crystal & space group & theory & result \\
\hline
TaMo$_{3}$CN & Imm2, no. 44 & DFT-PBEsol & wavenumber of the lowest-lying optical phonon at the Brillouin zone centre (negative if imaginary) 135.1 1/cm; electron-phonon interaction constant lambda 0.437; 300 K electron mean free path 5.634 nm \\
Ni$_{4}$AgAl$_{5}$ & P4/mmm, no. 123 & DFT (r2SCAN) & D(E) averaged from about 0.2 eV below to about 0.2 eV above E$_{F}$ 0.353 states/eV per atom \\